Calculated properties

| formula | space group | case | method | remark | result |
|---|---|---|---|---|---|
| monoclinic HfO2 | P21/c | Sc on Hf's site next to interstitial H, charge -1, spin 1/2, about C1 symmetry, nucleus: H with 1 O at 0.99 Å, 1 Hf at 2.35 Å and 1 Sc at 2.38 Å, part of the defect, 2.35 Å from the atom with the most spin | DD-PBE0 on HSE06 geometries | this charge is never the stable one | isotropic ¹H HFCC a_iso -10.6 MHz; ¹H anisotropic hyperfine constant b (A∥ = a + 2b) 11.6 MHz; atomic spin population (Voronoi partitioning) 0.175 electrons |
| 4H-SiC | P63mc | Ti on Si's site next to interstitial H, 4H polytype, charge 0, spin 1/2, on the quasi-cubic site of Si, about Cs symmetry, nucleus: H with 1 C at 1.12 Å and 1 Ti at 1.78 Å, part of the defect, 1.78 Å from the atom with the most spin | hybrid DFT (HSE06) | this charge is never the stable one | isotropic ¹H HFCC a_iso -0.11 MHz; ¹H anisotropic hyperfine constant b (A∥ = a + 2b) 15.2 MHz; atomic spin population (Voronoi partitioning) 0.052 electrons; s-projected spin magnetization within the atom's PAW sphere 0.001 electrons; p-orbital spin population in the atom's PAW sphere 0.004 electrons |